Calculated properties

We ran GLLB-SC on W$_{2}$Mo$_{2}$Se$_{3}$Te$_{5}$ (#156) (+1% [0001] uniaxial strain) and found that its mean electron mass is 0.44 electron masses.